Within r2SCAN meta-GGA, an O atom (bonded to 1 In and 2 Zn at 1.87 to 2.07 Å) in InGaZnO4 in a low-density amorphous state at 5.53 g/cm³ (no defects, quench #8) (remark: such values missed their lab check; a learned potential made the glass) is found to have a quadrupole coupling C_Q of ¹⁷O of 3.36 MHz and a field-gradient asymmetry η of 0.57.